Crystal; Symmetry; System; Theory; Remark; Result
lead dioxide; Pnma, #62; yttrium at the lead position, substitution level 1/8; HSE06; doubtful: a missing or small moment may come from starting with too little spin, or none; DOS near EF (about ±0.4 eV) 0.665 states/eV per atom
TaNbRu6; I4/mmm; -; r²SCAN; -; "lattice parameter a 5.479 Å; lattice constant c 15.47 Å"